Calculated properties

Q: What does r²SCAN+rVV10 give for a top Zr atom (originally bonded to 6 F; already out on the surface, 6.4 Å from its lattice site) carrying 3 Me2amd (the surface has 3 F fewer; Me2amd = N,N'-dimethylacetamidinate) on fluorinated monoclinic ZrO2(-111), with 18.0 F per nm² (in a rebuilt form of the surface, 1.33 nm² cell) (remark: the surface has many rebuilt forms, and lower ones may exist; the surface is metastable, as it has a lower form)?
A: The Bader charge q of the zirconium atom is 2.60 e, the total ligand charge from Bader analysis is -1.56 e, the Zr atom outward displacement is 0.07 Å, the shortest Zr–surface bond length is 2.20 Å and the no. of Zr-surface bonds left is 2.